When the gas-phase reaction MoCl5 + Si(NH2)(OSiH3)3 → Mo(NHSi(OSiH3)3)Cl4 + HCl (second reactant: a molecular model of an amino group on oxide; surface modeled: silicon oxynitride) is calculated with PW6B95-D3(BJ)//ωB97X-D3(BJ) (remark: not checked against measurements), the enthalpy change from reactants to products at 298 K is -35.1 kJ mol⁻¹. When polar orthorhombic (Pca21) Hf0.5Zr0.5O2 with Sc on 6.25% of the cation sites and W on 3.12% of the cation sites (stress-free, one quasi-random Zr15Hf14Sc2WO64 cell) is calculated with r²SCAN+rVV10, the average effective coordination number of Sc is 6.5, the mean bond distance of Sc to its bonded neighbours is 2.149 angstrom, the average effective coordination number of Hf is 6.7, the mean bond distance of Hf to its bonded neighbours is 2.130 angstrom, the average effective coordination number of Zr is 6.7 and the mean bond distance of Zr to its bonded neighbours is 2.143 angstrom. We ran DFT-PBEsol on Ge_i diffusion in theta-Al2O3 (path: the lowest for long-range travel along one line, charge 0) (remark: not checked against measurements) and found that its ΔP_min, lowest principal value of the transition-state elastic dipole tensor less the orientational average of the ground-state one (P > 0 for expansion) is -7.9 eV, its middle principal value of the elastic dipole difference between the transition state and the orientational average of the ground state, positive for expansion is -5.3 eV and its largest eigenvalue of ΔPij = Pij(saddle) − ⟨Pij(ground state)⟩ averaged over orientations (positive for lattice expansion) is 6.3 eV. We ran r²SCAN+rVV10 on H adatom on clean GaSb(110) (coverage 0.63 per nm²) (remark: a self-trapped state could be lower; the gap nearly closes, so it's sensitive to the cell and method) and found that its net charge of the adsorbed species by Bader partitioning is -0.36 e, its shift in the local vacuum level above the surface upon adsorption is 0.22 eV and its adsorbate spin magnetic moment from Hirshfeld partitioning (absolute value) is 0.00 μ_B. We ran a collision-limit estimate on ωB97M(2)//PBE0-D3(BJ) on the gas-phase reaction Mo(MeCp)(CO)2(NO) → Mo(MeCp)(CO)2 + NO (remark: not checked against measurements; a ground state's spin is unsure) and found that its log10 of an upper bound on the high-pressure rate constant in s⁻¹ at 200 °C is -20.6, its log10 of an upper bound on the high-pressure rate constant in s⁻¹ at 300 °C is -13.7 and its log10 of an upper bound on the high-pressure rate constant in s⁻¹ at 400 °C is -8.8. When the gas-phase dissociative ionization e⁻ + SnMe3(CH2SiMe3) → SnMe3⁺ + CH2SiMe3 + 2 e⁻ is calculated with B2GP-PLYP-D3(BJ)//ωB97X-D3(BJ) (remark: not checked against measurements), the minimum energy thermochemically required for the reaction at 0 K is 9.33 eV. We ran hybrid DFT (HSE06) on vanadium on the Zn site in O1 Zn1 (charge +2, spin 1/2, about Cs symmetry, nucleus: O with 1 V at 1.80 Å and 3 Zn at 2.10 to 2.17 Å, 1.8 Å from the atom with the most spin) and found that its isotropic part of the ¹⁷O hyperfine tensor is 3.52 MHz, its anisotropic ¹⁷O hyperfine coupling constant b (A∥ = a + 2b) is -5.30 MHz, its electric quadrupole interaction constant eQV_zz/h of O-17 is 0.85 MHz, its EFG asymmetry parameter η is 0.47, its local spin population from Voronoi analysis is 0.002 electrons and its s-projected spin magnetization within the atom's PAW sphere is -0.001 electrons. When Me-amd ligand loss from AlH2(Me-amd)* to give AlH2* and Me-amd* on RhAl(110) with Al/Rh termination (Me-amd: N,N'-dimethylacetamidinate) is calculated with r²SCAN+rVV10//rev-vdW-DF2 (remark: the same calculation in rev-vdW-DF2 missed its lab check; only an estimate, as no saddle converged; further bonds break past the saddle), the activation energy from the adsorbed reactant is 2.10 eV and the transition-state energy referenced to the vapor-phase reactant is -1.80 eV. We ran r²SCAN+rVV10 on the reaction Si-C + HF → Si-F + H-C of one molecule with one Si-C bond in SiCO glass without hydrogen (carbon content 9 at.%, represented by Si42C10O64) (at the bond with the lowest transition state found) (remark: barely checked against measurements; the glass is a bond-switching model; probably about 0.2 eV too low, to judge by coupled cluster on molecules) and found that its energy barrier relative to the most stable pre-reaction complex at the bond is 1.29 eV. We ran DFT (r2SCAN) on a Ga atom (bonded to 4 O; 2.35 Å from the defect) at interstitial H (charge -1; as H on metal; nearest metals In at 1.8 Å, Ga at 2.4 Å, In at 2.6 Å, In at 3.2 Å and Zn at 3.4 Å) in amorphous In-Ga-Zn-O (In:Ga:Zn = 2:1:1) (remark: not checked against measurements; a learned potential made the glass; usually not the lowest form at this charge; includes a lasting rearrangement of the glass; without the cell's charged background, about 0.2 eV higher per unit of positive charge; with the core hole its sign may differ) and found that its initial-state Ga 1s binding energy relative to the average for gallium in the defect-free film is 0.01 eV and its initial-state Ga 1s core-level binding energy shift relative to the same atom in the defect-free structure is 0.16 eV. When an O atom (bonded to 3 Hf at 2.06 to 2.11 Å; 4.9 Å into the monoclinic HfO2(001) from the electrode's outer plane) in a stack of monoclinic HfO2(001) between Ti3AlC(001) electrodes is calculated with r²SCAN ΔSCF (remark: atoms' shifts narrowly missed their lab check; one small model of the interface; the stack's own moments are left out; the oxide's binding energies are probably too high), the O 1s binding energy relative to the Fermi level, calibrated to one measured line is 531.75 eV. When an H atom (neighbours Zn at 1.69 Å (which has 3 O), In at 1.90 Å (4 O); nearest O at 2.60 and 2.60 Å) at interstitial H (charge -1; as H on metal; nearest metals Zn at 1.7 Å, In at 1.9 Å, Ga at 2.9 Å, Zn at 3.4 Å and Zn at 3.5 Å) in amorphous In-Ga-Zn oxide (In:Ga:Zn = 1:1:2) is calculated with LAK on r²SCAN geometries (remark: such values missed their lab check, which had only other elements; a learned potential made the glass; usually not the lowest form at this charge; the sign means little, as η is near 1), the ²H QCC (C_Q) is 0.041 MHz and the EFG asymmetry parameter η is 0.91. We ran DFT (r2SCAN) on (Mg, Zr)-codoped w-GaN with Mg on 16.7% and Zr on 16.7% of cation sites (stress-free, one quasi-random Ga32Mg8Zr8N48 cell, uniform polarization reversal through the layered hexagonal structure) (remark: not checked against measurements) and found that its switching barrier Eb is 239.4 meV per formula unit, its E_reversed − E_initial (dopants fixed in place) is -1.0 meV per formula unit and its Ps = ΔP/2 along the c axis is 118.7 μC cm⁻². We ran r²SCAN+rVV10 on Ga,Ta co-doped antipolar orthorhombic Pbca Hf0.5Zr0.5O2 with 12.5% Ga and 12.5% Ta on the cation sites (stress-free, one quasi-random Hf12Zr12Ga4Ta4O64 cell) and found that its mean atomic charge of Ga from Bader analysis is 2.02 e, its mean atomic charge of Hf from Bader analysis is 2.73 e, its mean atomic charge of Zr from Bader analysis is 2.69 e, its mean atomic charge of Ta from Bader analysis is 3.04 e and its mean atomic charge of O from Bader analysis is -1.33 e. When hydrogen loss from adsorbed CH4 (CH4* → CH3* + H*) on the Si/Ti-terminated C54-TiSi2(131) slab with bulk axes a < b < c is calculated with rev-vdW-DF2, the stretched C-H bond length in the TS geometry (bond breaking) is 1.75 angstrom, the transition-state imaginary-mode wavenumber with immobile slab atoms, sign dropped is 535 cm⁻¹, the transition-state net Bader charge of the adsorbate is -0.68 e and the ZPE difference between transition state and initial state is -0.19 eV. When F_C in 4H-SiC (#186) (4H polytype, charge +2, spin 1/2, on the quasi-cubic site of C, about Cs symmetry, nucleus: Si with 3 C at 1.82 to 1.84 Å, with the most spin, mean of 2 alike) is calculated with DD-PBE0 on HSE06 geometries (remark: this charge is never the stable one; the isotropic part lacks core polarization), the A_iso(²⁹Si) is -90.8 MHz and the anisotropic HF interaction constant b for ²⁹Si (defined by A∥ = a + 2b) is -30.9 MHz.